First-principles data

At the DFT (r2SCAN) level, Ga migration by the interstitial mechanism in TiB2 (P6/mmm) shows a net atomic charge of Ga from Bader analysis, lowest-energy state of -0.18 e, a m_Ga, lowest-energy state of 0 μ_B, a relaxation volume in the lowest-energy state of 20.2 Å3, a minimum Ga-B distance in the ground state of 1.94 Å and a minimum Ga-Ti distance in the ground state of 2.45 Å. At the DD-r²SCAN level, V_Sc in cubic Sc₂O₃ (Sc site, CN = 6 (O), d_avg = 2.12 Å, M = 0 μB (q = +1), 1 μB (q = 0)) (remark: the spin is unsure; may be a broken-symmetry spin state; such values missed their lab check) shows a reorganisation energy λ for q = +1, starting at the q = 0 equilibrium geometry of 1.15 eV, an electron–phonon coupling strength (Huang–Rhys factor) in charge state +1, from the geometry of charge state 0 of 23, an energy of the effective phonon mode at charge +1, 1D configuration coordinate for the +1/0 transition of 44 meV, a reorganisation energy λ for q = 0, starting at the q = +1 equilibrium geometry of 1.37 eV, an electron–phonon coupling strength (Huang–Rhys factor) in charge state 0, from the geometry of charge state +1 of 26 and an energy of the effective phonon mode at charge 0, 1D configuration coordinate for the +1/0 transition of 49 meV. According to RPBE//r²SCAN+rVV10, the reaction H2O(g) → O(surface) + H2(g) on O adsorbed on clean Ir(100), coverage 6.8 nm⁻² (1.18 nm² supercell) (remark: r2SCAN+rVV10 missed its lab check) has a mean differential reaction energy over the range from zero to this coverage of 0.70 eV. According to RPBE//r²SCAN+rVV10, the removal of one surface atom as GeCl(g) on Ge(111):Cl with one Cl on every top-layer Ge atom, plus 1.6 adsorbed Cl per nm² (1.25 nm² supercell) (remark: not checked against measurements; a rebuilt layer, which a real surface needn't reach; an upper bound) has an energy required for removal at the least strongly held site found, any ligands being taken from the surface of 2.23 eV. According to r²SCAN on r²SCAN+rVV10 geometries, a C atom (bonded to O and Mo, and to La of the surface) of intact adsorbed Mo(CO)6 on clean (0001) surface of hexagonal La₂O₃ (at a coverage of 0.83/nm²) (remark: a bond of the surface opens) has a ground-state QTAIM charge of C of 0.72 e. According to HISS, an O vacancy with added 2 H near the interface of Hf0.5Zr0.5O2/SiO2 on Si(001) (0.1 Å into the amorphous SiO2 from interface 2, the first interface of SiO2 with Hf0.5Zr0.5O2) (remark: one site in one model; not checked against measurements) has a passivation reaction energy ΔEr (products minus reactants, H₂ molecules as the atom reservoir, EF at mid-gap of Si) of -0.73 eV. According to harmonic transition-state theory on optB88-vdW//rev-vdW-DF2, surface decomposition of AlH₂(CH₃)* to AlH(CH₃)* + H* on the Al termination of NiAl(100) (remark: the same calculation in rev-vdW-DF2 missed its lab check on barriers) has a log10(kf/s⁻¹) at 200 °C of 9.6, a log10(kf/s⁻¹) at 300 °C of 10.2, a log10(kf/s⁻¹) at 400 °C of 10.7, a log10 of the site-normalized backward rate constant in s⁻¹ at unit coverages, 300 °C of 8.4 and a log10 of the probability of reaction per surface impingement from the gas at 300 °C of 0.0. According to B3LYP-D4/C-PCM, the third transition state in the aqueous cleavage of the Si-O bond of Si(C(CH3)3)(OH)2-OSiH3 (a cluster model of a low-k film or a silane's monolayer) by HF with H3O⁺ (3 further explicit waters, etchant at 1 mol/L, its parts already together, associative path; at this point: H transfer) has a distance between the central Si and the leaving O of 1.988 Å and an imaginary frequency magnitude of 508 1/cm. At the hybrid DFT (HSE06) level, Zn on Ga's site next to a vacancy of O in β-Ga2O3 (C2/m) (charge 0, spin 1/2, on the O site with 3 Ga at a mean 1.91 Å and the Ga site with 6 O at a mean 2.00 Å, about C1 symmetry) (remark: this charge is never the stable one) shows a spin population summed over all Ga atoms of 0.59 electrons, a spin population summed over all O atoms of 0.35 electrons and a spin population summed over all Zn atoms of 0.06 electrons. According to rev-vdW-DF2, Si3H8 adsorbed on Si-terminated CoSi2(111) precovered with 3.4 (EtCp) per nm² (1.49 nm² cell) (remark: the layer has a lower arrangement that the search missed) has a length of the longest Si-H bond within the adsorbed species of 1.50 Å and a maximum Si–Si bond distance in the adsorbate of 2.35 Å. At the r²SCAN + harmonic transition-state theory level, a •N≡Ga3 center near the SiO₂ interface with polar GaN surfaces (0.8 Å into the GaN from interface 2, the N face, (000-1), of GaN against SiO2, total charge 0, reaction: N-H + H′2 → N-H′ + HH′) (remark: one path at one site in one model; only H's modes are counted; no tunnelling; not checked against measurements) shows a forward H/D kinetic isotope effect at 125 °C of 3.7, a forward H/D kinetic isotope effect at 400 °C of 2.8, a H/D KIE for the reverse step at 125 °C of 3.7 and a H/D KIE for the reverse step at 400 °C of 2.8. At the PBEsol ΔSCF on r²SCAN+rVV10 geometries level, a surface Mg atom (bonded to 5 O, and to Cl of the adsorbate; 0.1 Å above the adsorbate-free surface's top heavy atom; one of 2 alike) beside the adsorbed product of the step Si2Cl6 → SiCl3* + SiCl3* (SiCl3 = trichlorosilyl) on clean MgO(100) (at a coverage of 0.71/nm²) (remark: its lab check passed, but had no case like this; its calibration, in a metal, may not carry over; the product may have lower forms) shows an EB(Mg 2p3/2) (adsorbate-free surface E_vac = 0, calibrated to one experimental line) of 53.55 eV. According to rev-vdW-DF2, the transition state for oxygen diffusion into Si-terminated tetragonal MoSi₂(112) (O adlayer at 9.7 atoms nm⁻², 8 per cell, its weakest-bound atom between the most stable site no deeper than 2.15 Å and the most stable site 2.15–4.3 Å deep, other adatoms left on the surface) (remark: the layer reconstructs the surface, and other reconstructions may be lower) has an O vib. freq. (fixed host, lower of 2 modes ⊥ to path) of 349 1/cm and an O vib. freq. (fixed host, higher of 2 modes ⊥ to path) of 676 1/cm. According to harmonic transition-state theory on r²SCAN+rVV10//rev-vdW-DF2, the dissociation of adsorbed CH₃CH(CH₃)OH into adsorbed CH₃CH(CH₂)OH and H on C₆H₆-precovered Mo(110) (1.7 C₆H₆ per nm²) (supercell area of 1.75 nm²) (remark: the same calculation in rev-vdW-DF2 missed its lab check on clean surfaces' barriers; any barrier to entering the layer is left out; may be too fast, as any rise to the separated fragments isn't counted) has a log10 of the reactive sticking probability at 300 °C, assuming no blocking by the layer of -3.8. At the ωB97M-V/SMD//B3LYP-D4 with 12 explicit outer waters level, the aqueous [Mn(C₄H₃O₆)(H₂O)₃]⁻ ion (octahedral, sextet, ligand bound by 1 alcohol O and 2 carboxyl O, protonated at alcohol O; ligand, in any protonation state: L-tartrate) shows an intrinsic atomic orbital charge summed over the explicit outer waters of -0.26 e. According to DFT-PBEsol, the band of the antisymmetric Si-C stretch of CH3 bonded to Si (mixed with the rock of CH3 bonded to Si; 2 modes per cell) at the reacting site after the step SiMe3(NMe2) → SiMe3* + NMe2* on adsorbate-free Cu(100) (1.0 nm² surface cell) (remark: such values missed their lab check in r2SCAN+rVV10; the product may have lower forms) has an intensity-weighted mean harmonic frequency of 645 1/cm. According to hybrid DFT (HSE06), Zn-on-Al substitutional defect near the amorphous Al₂O₃/amorphous In₃GaZn₂O₈ heterointerface (0.3 Å deep in the a-Al₂O₃ layer measured from interface 1, bonded to 4 O) (remark: one site in one model) has a total spin magnetic moment (q = 0) of 1 μ_B, a nearest-neighbour distance of the Zn atom (Zn–O), q = 0 of 1.902 Å, a partial charge of the zinc atom from intrinsic atomic orbitals, charge state 0 of 1.56 e and a highest Hirshfeld atomic spin density, on O, q = 0 of 0.64 μ_B. According to RPBE on r²SCAN geometries, B substituting for W in amorphous W₄N (average over sites) (remark: not checked against measurements; a learned potential made the glass) has a site-substitution energy against elemental bulk B and W of 0.70 eV. According to rev-vdW-DF2, nitrogen interstitial in the subsurface region of Ru(101̄0) (N coverage 10.1 atoms/nm² (7 per cell), most weakly bound atom at its most stable subsurface site within 2.15 Å of the surface, the rest staying adsorbed) (remark: metastable, as a structure with another adatom moved lies lower) has a frequency ν of the softest of the three localized N modes with the host held fixed of 453 1/cm, a vibrational wavenumber of N in the frozen host (intermediate mode of three) of 499 1/cm and a highest of three vibrational eigenfrequencies with only the N atom free to move of 642 1/cm. At the rev-vdW-DF2 level, the band of the Si-O stretch of OH bonded to Si (mixed with the bend of OH bonded to Si; motion of the slab's own bonds; 6 modes per cell) at the reacting site before the step O-H* + SiMe2(NMe2)2 → O-SiMe(NMe2)2* + CH4 on α-cristobalite SiO2(101) with 4.9 single silanols per nm² (1.6 nm² cell) (remark: not checked against measurements) shows an absolute IR intensity A per cell (E-field perpendicular to the surface) of 400 km/mol. At the LAK on r²SCAN geometries level, an O atom (bonded to 4 In; to 3 In and 1 Ga without the defect; 2.52 Å from the defect) at interstitial H (charge -1; as H on metal; nearest metals Ga at 1.6 Å, In at 2.0 Å, In at 3.1 Å, In at 3.3 Å and In at 3.4 Å) in amorphous In-Ga-Zn oxide (In:Ga:Zn = 4:1:1) (remark: such values missed their lab check; a learned potential made the glass; usually not the lowest form at this charge; includes a lasting rearrangement of the glass) shows a C_Q(¹⁷O) of -1.38 MHz. According to HISS, an O vacancy near the interface of GeO2 on Ge(001) (5.1 Å into the amorphous GeO2 from interface 2, total charge 0, reaction: Ge-Ge + H2O → Ge-OH + H-Ge) (remark: one path at one site in one model; may include a change elsewhere in the stack; not checked against measurements) has a barrier for the forward reaction of 0.72 eV, an activation energy for the reverse reaction, Ea,r of 1.69 eV and an EFS − EIS of -0.97 eV. At the rev-vdW-DF2 level, an AbA/BcB/CaC/AbA/CaC/BcB-stacked 6-layer MoS₂ (anion positions in capital letters, lowest atomic plane first) (remark: not checked against measurements) shows a unit-cell parameter frozen at the single-layer value of 3.163 Å, a dipole potential step (upper vacuum relative to lower vacuum) of -63.5 mV and a 2D electric polarization along the upward surface normal of -0.562 pC/m. At the RPBE level, a single Ga adatom on Ni(100) shows a shortest distance to an Ni atom at the transition state of the lowest-barrier hop of 2.39 Å, a vertical distance above the clean surface's outermost atom at the saddle of the minimum-barrier hop of 2.02 Å, a Bader charge at the saddle point of the lowest-barrier hop of 0.31 e and an abs(ms) of the adatom from Hirshfeld partitioning, saddle point of the lowest-barrier hop of 0.10 μ_B. According to hybrid DFT (HSE06), the (Sn_Ga + Hᵢ) complex in hexagonal GaN (total magnetic moment 1 μB for q = +1 and 0 μB for q = 0, metastable configuration at q = +1) (remark: one charge is never the lowest (negative U); such energies were too low in their lab check) has a vertical emission energy for recombination of a conduction band electron with the defect in charge state +1 of 0.96 eV, a vertical excitation energy from the defect level to the CBM, initial charge state 0 of 2.86 eV, a vertical PL energy, valence band hole captured by the defect at q = 0 of 0.35 eV and a vertical hole photoionization energy of the defect in charge state +1 of 2.25 eV. According to ωB97X-D3(BJ), the transition state of the gas-phase ligand exchange Si(CH2CH3)3(CH3) + Zn(C2H5)2 → Si(CH2CH3)4 + Zn(C2H5)(CH3) (singlet path) has a d(Zn–C) of the forming bond of 2.09 Å and a Zn–C Mayer bond order (forming bond) of 0.67. According to HSE06+D3(BJ)//r²SCAN+rVV10, an adsorbed Re2 cluster on otherwise adsorbate-free wurtzite ZnO(101̄0) (minimum-energy configuration found, non-reacted with the surface) (remark: the same calculation in r2SCAN+rVV10 missed its lab check; rests on an intact structure that is metastable against reacting with the surface) has an energy per atom to break the cluster up completely into isolated adatoms on the surface of 1.51 eV, an energy to remove one atom from the cluster as an isolated adatom of 3.03 eV and a cluster binding energy per atom with respect to atoms in vacuum (> 0 if bound) of 3.48 eV. According to r²SCAN+rVV10, a single Co adatom on the Al(111) surface whose outermost layer is one-quarter Mg (remark: this method missed its lab check on metal adatoms; the adatom is metastable, as it's lower once it enters or rearranges the surface; functionals disagree on its spin; the added element's arrangement is assumed) has an adatom adsorption energy, E_ads = E(slab+atom) − E(slab) − E(atom) of -3.484 eV. According to DFT (r2SCAN), interstitial Cd in Ta4N5 (I4/m) (remark: not checked against measurements) has a heat of solution of Cd from bulk cadmium of 4.37 eV. At the hybrid DFT (HSE06) level, Si on P's site in InAlP2 (P-4m2) (with the pure elements as reservoirs) (remark: not converged with the cell's size; not checked against measurements) shows a defect formation energy at the valence band maximum (q = +1) of 2.42 eV. At the BEEF-vdW on rev-vdW-DF2 geometries level, an ordered monolayer of the phosphonic acid C6H2F5O3P (R-PO(OH)2 → RPO3H* + ½ H2, R = pentafluorophenyl) on bare Ag(111) substrate (remark: not checked against measurements; a small difference, which magnifies errors) shows a reaction energy ΔEr per molecule inserted into the monolayer (from 2.78 to 3.47 molecules/nm², negative if downhill) of -1.1 eV and a reaction energy ΔEr per molecule inserted into the monolayer (from 3.47 to 3.97 molecules/nm², negative if downhill) of -1.5 eV. At the binary-encounter-Bethe (BEB) theory on Hartree-Fock orbitals with an ωB97M-V threshold level, gaseous GeHMe (name: hydrido(methyl)germanium) (remark: this method missed its lab check) shows a σ_max (total electron-impact ionization) of 7.50 Å².